Crystal; Space group; Case; Functional; Remark; Result; experimental value
Y3BiO4Se2; Amm2; -; TPSS; -; hole effective mass m_h* harmonically averaged over directions 0.672 m0; -
Mg2CdZn3O6; P31m; -; DFT-PBEsol; -; "hole effective mass m_h* harmonically averaged over directions 0.630 m0; arithmetic mean of the Voigt and Reuss shear moduli 37.33 GPa; Hill-averaged Young's modulus 102.0 GPa; max. Γ phonon freq. (computed cell) 583.6 cm-1; enthalpy of mixing ΔH_mix from the P3m1 end members CdZnO2 and MgZnO2 -9.868 meV/atom; Voigt-Reuss-Hill Poisson ratio ν_VRH 0.367"; -
Ca2PbTiO6; I4/m; -; DFT-PBEsol; -; hole effective mass m_h* harmonically averaged over directions 2.778 m0; -
Rb2O6IBr; R3m; -; r2SCAN+D4; -; "hole effective mass m_h* harmonically averaged over directions 1.516 m0; max. Γ phonon freq. (computed cell) 805.0 cm-1"; -
In2Al3As3P2; Imm2; -; PBE+D3; -; hole effective mass m_h* harmonically averaged over directions 0.366 m0; -
In4HfGeSi2O14; Cm; -; optB88-vdW; doubtful; hole effective mass m_h* harmonically averaged over directions 6.329 m0; -
Sb3As5O12; P1; -; PBE+D3; -; hole effective mass m_h* harmonically averaged over directions 2.857 m0; -
InGaAl4N6; Cm; -; PBE+D3; doubtful; hole effective mass m_h* harmonically averaged over directions 1.287 m0; -
AsP2N5; Cm; -; GLLB-SC; -; hole effective mass m_h* harmonically averaged over directions 1.215 m0; -
Pb8SeS7; -; nanosheet; DFT-PBEsol; -; hole effective mass m_h* harmonically averaged over directions 0.151 m0; -
β-InSe; P63/mmc; sheet, 2 layers; PBE+D3(BJ); -; hole effective mass m_h* harmonically averaged over directions 2.364 m0; -
Cd2Al3GaS8; C2; -; DFT-r2SCAN; doubtful; hole effective mass m_h* harmonically averaged over directions 1.220 m0; -
WMoSe3Te; C2/m; -; r2SCAN+D3(BJ); -; hole effective mass m_h* harmonically averaged over directions 1.081 m0; -
LaYO2I2; Imma; -; vdW-DF-cx; doubtful; hole effective mass m_h* harmonically averaged over directions 0.616 m0; -
LaYAl2O6; R32; -; DFT-PBEsol; -; hole effective mass m_h* harmonically averaged over directions 0.980 m0; -
MgZnCd4O6; Cm; -; DFT-PBE; doubtful: the gap is so narrow that the bands may be inverted; hole effective mass m_h* harmonically averaged over directions 0.234 m0; -
InGaAl2O6; R3; -; DFT-r2SCAN; doubtful; hole effective mass m_h* harmonically averaged over directions 2.249 m0; -
Al4PAs2Sb; P3m1; -; DFT-r2SCAN; -; hole effective mass m_h* harmonically averaged over directions 0.289 m0; -
InAl3O6; R3; -; DFT-r2SCAN; -; hole effective mass m_h* harmonically averaged over directions 2.126 m0; -
Ga7AsP3Sb3; R3; -; DFT-PBEsol; -; hole effective mass m_h* harmonically averaged over directions 0.068 m0; -
Sc2InGa2N5; Cm; -; DFT-PBE; -; hole effective mass m_h* harmonically averaged over directions 0.501 m0; -
SnGeSe2; P2_1/m; nanosheet, 3 layers; rev-vdW-DF2; -; hole effective mass m_h* harmonically averaged over directions 0.264 m0; -
2H-WS2; P63/mmc; sheet, 1 layer; vdW-DF2; -; hole effective mass m_h* harmonically averaged over directions 1.969 m0; -
Pb4SSe2Te; C2/m; -; DFT-PBEsol; doubtful; hole effective mass m_h* harmonically averaged over directions 0.106 m0; -
KNaTaAsO6; F-43m; -; DFT-r2SCAN; doubtful; hole effective mass m_h* harmonically averaged over directions 1.405 m0; -
Al3PAs2; I-4m2; -; DFT-r2SCAN; -; hole effective mass m_h* harmonically averaged over directions 0.298 m0; -
Ga2Al3As4Sb; R3m; -; DFT-r2SCAN; -; hole effective mass m_h* harmonically averaged over directions 0.181 m0; -
Sn2Sc2Te5; Cm; -; revPBE; -; hole effective mass m_h* harmonically averaged over directions 0.218 m0; -
GaAl5Sb4As2; Pm; -; DFT-r2SCAN; -; "hole effective mass m_h* harmonically averaged over directions 0.203 m0; enthalpy of mixing ΔH_mix from the Pmm2 end members GaAl5As6 and GaAl5Sb6 19.14 meV/atom"; -
lanthanum oxyiodide; P4/nmm; nanosheet, 2 layers; PBE+D3(BJ); -; hole effective mass m_h* harmonically averaged over directions 0.583 m0; -
As3N5; Imm2; -; GLLB-SC; -; hole effective mass m_h* harmonically averaged over directions 1.600 m0; -
silicon carbide; Imm2; -; DFT-PBE; doubtful: the gap is so narrow that the bands may be inverted; hole effective mass m_h* harmonically averaged over directions 0.474 m0; SiC (alpha, wurtzite, P63mc): hole mass = 1 m_e (300 K)